Simulation summary

At the r2SCAN on HSE06 geometries level, the Nb_Hf–In_Hf complex in monoclinic hafnium dioxide (charge -1, spin 1/2, about C1 symmetry, nucleus: O with 1 Nb at 1.94 Å, 1 Hf at 2.10 Å and 1 In at 2.13 Å, 1.94 Å from the atom with the most spin) (remark: the sign means little, as η is near 1) shows an electric quadrupole interaction constant eQV_zz/h of O-17 of -1.35 MHz.